We ran r2SCAN on neutral Va_N (next to 4 Hf and 2 Sc) in Hf₃N₂Sc (space group P-3m1) (36 atoms per supercell) and found that its average outward relaxation of the first-neighbor shell around the defect is 0.049 angstrom and its largest displacement magnitude among host-lattice atoms is 0.082 angstrom. We ran PBEsol+DMFT on neutral Ru_Co in CoMnRuSn (space group F-43m) (32 atoms per supercell) and found that its highest long-lived on-site d-electron moment in the paramagnetic (PM) phase is 3.561 μ_B and its maximum instantaneous local moment of a d shell is 3.722 μ_B. We ran HSE06 on Pd substituting for Cu in La3Cu2Zn7 (space group C2/m) (1 in 6) and found that its N(E) within ~0.4 eV of E_F is 0.512 states/eV per atom. When a (110) slab of Ga₂IrSc (around 8 Å in thickness, indices relative to the ordered structure's axes) is calculated with HSE06, the work function φ is 3.5 eV. When Sn_Ge (site 2 of 5) in Ge₅Si (space group P2₁) (sublattice concentration 1/20) is calculated with SCAN+rVV10, the computed E_gap (HOMO-LUMO) is 0.075 eV. When a neutral Ni vacancy (12-fold site) in YNi3Zn2 (space group Cmmm) (36-atom cell) is calculated with HSE06, the N(E) within ~0.4 eV of E_F is 0.448 states/eV per atom. When a sheet of Mo3S5Te (space group Cm) (1 layer) is calculated with r2SCAN+SOC (remark: doubtful), the CBM depth below vacuum is 3.7 eV. When Ca₂Na₃O₆Ta (space group Fddd) is calculated with r2SCAN, the enthalpy of formation is -2.8 eV/atom.